Simulation summary

* initially bare Si(111), with adatoms and rest atoms (2×2), after adsorbing 19.5 F per nm², 1.53 nm² cell: RPBE//r2SCAN+rVV10 (remark: a rebuilt layer, which a real surface needn't reach; r2SCAN+rVV10 missed its lab check on level shifts) shift of the vacuum level from the unmodified surface (against the potential deep in the slab) 1.19 eV
* (001) surface of monoclinic WO3, bare at first, then loaded with 3.7 HCl per nm², 1.08 nm² surface cell: rev-vdW-DF2//r2SCAN+rVV10 shift of the vacuum level from the unmodified surface (against the potential deep in the slab) 0.41 eV
* GaAs(110) + 4.4 O/nm² (adsorbed on the bare surface), 1.35 nm² surface cell: RPBE//r2SCAN+rVV10 (remark: a rebuilt layer, which a real surface needn't reach; r2SCAN+rVV10 missed its lab check on level shifts) shift of the vacuum level from the unmodified surface (against the potential deep in the slab) 0.06 eV
* reconstructed, fluorinated β-Ga2O3(010) surface with both terminal and bridging F, in which 0.7 O per nm² have each been replaced by 2 F, 1.37 nm² surface cell: r2SCAN+rVV10 (remark: a rebuilt layer, which a real surface needn't reach) shift of the vacuum level from the unmodified surface (against the potential deep in the slab) 0.09 eV
* clean Si0.5Ge0.5(100)-p(2×2) with asymmetric dimers after uptake of 9.8 H/nm², 1.23 nm² surface cell: rev-vdW-DF2//r2SCAN+rVV10 (remark: a rebuilt layer, which a real surface needn't reach; one random arrangement of the alloy; r2SCAN+rVV10 missed its lab check on level shifts) shift of the vacuum level from the unmodified surface (against the potential deep in the slab) -0.18 eV
* AlN(10-10) whose top Al and N atoms bear one F and one H respectively, with 3 F substituted for each of 3.2 N per nm², 0.93 nm² surface cell: r2SCAN+rVV10 (remark: a rebuilt layer, which a real surface needn't reach) shift of the vacuum level from the unmodified surface (against the potential deep in the slab) 0.94 eV
* restructured amorphous SiO2 surface bearing OH groups following uptake of 2.8 HF per nm², 1.45 nm² surface cell: RPBE//r2SCAN+rVV10 (remark: a rebuilt layer, which a real surface needn't reach; one patch of a glass that a learned potential made) shift of the vacuum level from the unmodified surface (against the potential deep in the slab) 0.47 eV
* initially clean rutile GeO2(110) with 8.4 adsorbed HF molecules per nm², 1.07 nm² surface cell: HSE06//r2SCAN+rVV10 (remark: sensitive to the slab's thickness) shift of the vacuum level from the unmodified surface (against the potential deep in the slab) 0.01 eV